Calculations on the (010) surface of TaNbAsP (Imm2) (6.9 Å film) with MACE-MPA-0 (machine-learned potential) yield a specific surface energy of 2.17 J m⁻².
Measurements on Ag (Fm-3m) find a mean surface energy of 1.14 J/m². With SCC-DFTB (tight binding), we obtain for face-centered cubic silver (111) (9.6 Å film) a specific surface energy of 1.09 J m⁻².
With DFT (PBEsol), we obtain for VNbS₄ (100) (Cmmm, #65) (4.1 Å film) a specific surface energy of 0.88 J m⁻².
When ZrO2 (monoclinic, P21/c) is measured, the mean surface energy is 2.9 J/m² (surface enthalpy, hydrated surface, averaged over facets, calorimetry on nanoparticles). Calculations on monoclinic zirconium dioxide (001) (P2₁/c, #14) (10.4 Å film) with DFT (PBEsol) yield a specific surface energy of 1.52 J m⁻².
With r2SCAN meta-GGA, we obtain for zinc silicate (010) (Pbam, #55) (14.0 Å film) a specific surface energy of 1.14 J m⁻².
With DFT (PBE), we obtain for Pb₄SnSe₄Te (11-20) (R3m, #160) (4.3 Å film) (remark: doubtful: it includes the strain energy of another functional's geometry) a specific surface energy of 0.17 J m⁻².
With r2SCAN meta-GGA, we obtain for B20 nickel monosilicide (001) (4.5 Å film) (remark: doubtful: it includes the strain energy of another functional's geometry) a specific surface energy of 1.03 J m⁻².
Calculations on TaMo₂ (100) (Fmmm, #69) (9.5 Å film) with MACE-MPA-0 (machine-learned potential) yield a specific surface energy of 3.37 J m⁻².
Calculations on lead(II) sulfide (10-10) (P6₃mc, #186) (10.7 Å film) with PW91 (remark: doubtful: it includes the strain energy of another functional's geometry) yield a specific surface energy of 0.29 J m⁻².
Calculations on AgFeAs (001) (P4/nmm, #129) (6.0 Å film) with MACE-MPA-0 (machine-learned potential) yield a specific surface energy of 0.58 J m⁻².
With MEAM (force field), we obtain for the (11-20) surface of CoPd (R-3m) (9.2 Å film) a specific surface energy of 2.04 J m⁻².
With WC, we obtain for the (111) surface of NiCu2 (Fm-3m) (6.3 Å film) (remark: doubtful: it includes the strain energy of another functional's geometry) a specific surface energy of 0.96 J m⁻².